Calculated properties

* MnP-type NiSi (Pnma): DFT (PBE) longest distance from Si to its first shell of neighbours 2.674 Å
* ordered Sn$_{0.5}$Si$_{0.5}$O$_{2}$ (Pmma): rigid-ion Morse (force field) lowest optical phonon at the zone centre (negative if imaginary) -85.70 cm⁻¹
* Ti$_{4}$ZnSnN$_{2}$ (P-6m2): optB86b-vdW volume 14 Å³ per atom
* In$_{4}$AlNP$_{4}$ (R3m): r2SCAN meta-GGA volume 23 Å³ per atom